According to BLYP, MnFe2Co3 intermetallic (P4/mmm) (-2.4% equibiaxial strain in (110)) has a density of states within about 0.2 eV of the Fermi level of 0.586 states/eV per atom, a spin polarisation near the Fermi level of -8.67 % and a largest spin moment on one atom of 3.077 μB.
According to PBEsol, Sc3PtZn3Si2 (P-62m) (remark: without LO-TO splitting) has a highest zone-center phonon frequency of 326 cm⁻¹.
At the HSE06 level, SbGa3NAs3 (Pm) shows an elastic Debye temperature of 281.3 K.
According to HSE06, Mg2SeTe (R-3m) (at 2 GPa) has a calculated smallest direct gap of 2.144 eV.
According to BEEF-vdW, the lead silicide Pb7Si3 (R3m) has a formation energy of 0.42 eV per atom.
According to r2SCAN+D3(BJ), WNbS2Se2 (P-6m2) has a density of 6.933 g/cm³, a mean distance to the nearest neighbour of 2.501 Å, a lattice constant a of 3.301 Å, a lattice constant c of 12.66 Å and a mean distance from the Nb site to its 6 nearest neighbours of 2.565 Å.
At the optB88-vdW level, the lithium mercury bromide LiHgBr3 (C2/m) shows a volume of 28.9 Å³ per atom.
At the AM05 level, VAgAl2 intermetallic (P4/mmm) shows a volume of 14.9 Å³ per atom.
According to r²SCAN, InSiP (R3m) (remark: doubtful) has a mean electron effective mass of 0.19 electron masses.
According to BEEF-vdW, K3Tl2InI6 (Cm) has a calculated band gap of 2.76 eV.
At the r²SCAN level, Lu2Pd2PBiO2 (P4mm) shows a formation energy of -1.88 eV per atom.
According to r²SCAN, the cesium indium sulfide CsInS2 (C2/c) has a static dielectric constant of 8.2.
According to HSE06, Ca2Au2PSb (P3m1) (under an applied pressure of 3 GPa) has a calculated band gap of 0.00 eV.
According to r²SCAN, CuAu4Sn intermetallic (C2/m) has a formation energy of -0.01 eV per atom.
At the r²SCAN level, Be2Zn3S2Te3 (R3m) shows a calculated smallest direct gap of 1.165 eV.
At the LDA level, the magnesium zinc telluride Mg3Zn2Te5 (I-4m2) (+1.5% uniaxial strain parallel to [001]) shows a volume of 30.8 Å³ per atom.